Simulation summary

Calculations on NbCu$_2$ (space group #191) with TPSS yield an E$_{form}$ of 0.00 eV per atom.
Calculations on Ni$_4$Pt$_5$Cu (space group #123) with DFT-PBEsol yield an average volume per atom of 12.9 Å³ per atom.
With DFT-HSE06, we obtain for Mg$_2$Y$_3$Sn (space group #164) (under biaxial strain of +2.4% in the (0001) plane) a calculated energy band gap of 0.00 eV.
With DFT-HSE06, we obtain for PtIrCu$_2$Al$_6$ (space group #156) a calculated energy band gap of 0.00 eV.
Calculations on Sc$_4$Co$_2$NiZn (space group #166) with DFT-r2SCAN yield an a of 4.476 Å, a c-axis length of 21.98 Å, a mass per unit volume of 5.510 g cm⁻³, an average distance from each atom to its closest neighbor of 2.695 Å, a shortest Ni nearest-neighbour distance of 2.678 Å and a longest center-to-vertex distance in the Ni coordination polyhedron of 2.723 Å.
With DFT-r2SCAN, we obtain for CaYSe2 (space group R-3m) (+4.5% biaxial strain in the (0001) plane) an a of 4.286 Å, a c-axis length of 19.64 Å, a mass per unit volume of 4.576 g cm⁻³, an average distance from each atom to its closest neighbor of 2.957 Å, a shortest Se nearest-neighbour distance of 2.947 Å and a longest center-to-vertex distance in the Se coordination polyhedron of 2.987 Å.
Calculations on C$_4$H$_3$OsO$_4$P (space group #9) with rVV10 yield an E$_{form}$ of -0.56 eV per atom.
Calculations on Ta$_2$MnPt$_9$ (space group #123) with HISS yield a calculated energy band gap of 0.00 eV.
With PBEsol+DMFT, we obtain for Mn4Al3 (space group I4/mmm) a maximum PM-phase persistent d-shell moment of 0.439 Bohr magnetons, a max. instantaneous d moment of 2.074 Bohr magnetons and a m*/m$_{band}$ of 1.515.
Calculations on K$_4$TaNb$_3$N$_8$ (space group #81) with DFT-PBEsol yield an electron effective mass m* of 0.99 m_e.
With DFT-PBEsol, we obtain for VWFe$_4$ (space group #216) (remark: without LO-TO splitting) a maximum zone-center phonon frequency (no LO-TO splitting) of 374 cm⁻¹.
Calculations on Tl$_2$PdS$_2$ (space group #36) with DFT-r2SCAN yield a mass per unit volume of 7.749 g cm⁻³, an average distance from each atom to its closest neighbor of 2.661 Å, an a of 3.558 Å, a unit-cell edge length b of 11.86 Å, a c-axis length of 11.77 Å and a Tl-site bond distance averaged over the first neighbor shell of 3.554 Å.
With DFT-r2SCAN, we obtain for W5Ta (space group P4/mmm) an average volume per atom of 16.3 Å³ per atom.
With SOGGA11, we obtain for CuSnBi$_2$ (space group #122) a near-Fermi-level density of states (DOS, window half-width ≈ 0.2 eV) of 0.493 states/eV per atom.
Calculations on C$_4$OS$_5$ (space group #7) (under 4 GPa) with r2SCAN+D4 yield a harmonic mean of the directional hole effective masses of 1.426 m_e.
Calculations on NpMn$_2$ (space group #227) with DFT-PBEsol (remark: doubtful) yield an average volume per atom of 13.2 Å³ per atom.
Calculations on K$_2$ZnSnSe$_4$ (space group #121) with DFT-PBEsol (remark: without LO-TO splitting) yield a maximum zone-center phonon frequency (no LO-TO splitting) of 247 cm⁻¹.
With DFT-HSE06, we obtain for IrAg2Cu2Al5 (space group Cm) an average volume per atom of 15.7 Å³ per atom.
With DFT-r2SCAN, we obtain for TiNb$_2$Mn$_3$ (space group #123) an a of 3.030 Å, a c-axis length of 9.059 Å, a mass per unit volume of 7.955 g cm⁻³, an average distance from each atom to its closest neighbor of 2.614 Å, a shortest Ti nearest-neighbour distance of 2.616 Å and a longest center-to-vertex distance in the Ti coordination polyhedron of 2.616 Å.
Calculations on Co$_4$Al$_2$Si$_3$Ge (space group #8) (under 5 GPa) with DFT-r2SCAN yield a longest center-to-vertex distance in the Ge coordination polyhedron of 2.782 Å and a relative change in volume ΔV/V$_0$ of -2.496 %.
Calculations on AlGaS2Te (space group P43) with r2SCAN0 yield a calculated energy band gap of 4.17 eV.
Calculations on Ga$_4$AlP$_5$ (space group #119) (under 6 GPa) with DFT-r2SCAN yield an average volume per atom of 19.1 Å³ per atom.
With vdW-DF2, we obtain for InGa$_3$Al$_3$Sb$_7$ (space group #160) (remark: doubtful: it includes the strain energy of another functional's geometry) an E$_{form}$ of -0.18 eV per atom.
With DFT-PBEsol, we obtain for Zr$_2$CoAu$_3$ (space group #99) an E$_{form}$ of -0.51 eV per atom.